First-principles data

near-interface O vacancy in HfO₂/GaN(0001), 0.8 Å deep in a-HfO₂ on Ga-face GaN (0001), interface 1, 1 Ga + 2 Hf neighbours
functional: HSE06
remark: one site in one model
total spin magnetic moment (q = 0): 0.00 Bohr magnetons
min. Ga-Hf distance across vacancy (charge state 0): 3.08 angstrom

interstitial oxygen near the interface between amorphous SiO₂ and amorphous InGaZnO₄ in model 2, 6.3 Å into the amorphous InGaZnO4 from interface 2, bonded to 1 Ga + 1 In + 1 Zn at charge +2, bonded to 1 Ga + 1 In + 1 Zn at charge -2
functional: HSE06
remark: one site in one model
total spin magnetic moment (q = +2): 0.00 Bohr magnetons
O–Ga bond length, the shortest bond of the O atom, in charge state +2: 1.831 angstrom
net atomic charge on the O atom from IAO population analysis, charge state +2: -1.01 e

vacancy on the Si site near the interface of HfO₂/SiO₂ on Si₀.₅Ge₀.₅(001) pseudomorphic to Si, interface 1 (SiO₂ on the upper (001) face of Si₀.₅Ge₀.₅), 7.4 Å into Si₀.₅Ge₀.₅, bonded to 4 Si
functional: HSE06
remark: one site in one model
total spin magnetic moment (q = -1): 1 Bohr magnetons
minimum Si–Si distance across the vacancy (q = -1): 2.83 angstrom
highest Hirshfeld atomic spin density, on Si, q = -1: 0.21 Bohr magnetons

O vacancy near the interface of nitrided SiO2 on 4H-SiC(11-20), z = 4.6 Å into a-SiO₂ (z = 0 at interface 1), bonding neighbors: 2 Si
functional: HSE06
remark: one site in one model
total spin magnetic moment (q = +1): 1 Bohr magnetons
minimum Si–Si distance across the vacancy (q = +1): 4.02 angstrom
highest Hirshfeld atomic spin density, on Si, q = +1: 0.66 Bohr magnetons